Computed values

cubic BAs [F-43m], vacancy of As next to interstitial H, charge +1, C3v symmetry, local vibrational mode: the 2nd highest of 3 found about its light atoms, a bend or wag of H across its bond to B, 2-fold degenerate
functional: DFT (r2SCAN)
harmonic wavenumber: 867 cm-1
harmonic wavenumber (64-site cell, one k-point): 857 cm-1

2×1 reconstruction of clean Si0.25Ge0.75(001), band of the antisymmetric P-H stretch of PH2 bonded to Si (one mode per cell) at the reacting site after the step PH3(g) → PH2* + H* (at the two atoms of one dimer (bare Si and bare Si)), cell area 2.5 nm²
functional: r²SCAN+rVV10
remark: the product may have lower forms
harmonic wavenumber: 2360 cm-1
anharmonic wavenumber (Morse estimate): 2267 cm-1
harmonic wavenumber with D in place of H: 1696 cm-1